Computed values

- Fr2AgBiI6 [Fm-3m], Pb substituting for Bi, 1 in 4: r2SCAN+SOC (remark: doubtful: it includes the strain energy of another functional's geometry) substitutional energy -0.2 eV
- Zn5S2SeTe2 [R3m]: r2SCAN conduction-band effective mass 0.15 m_0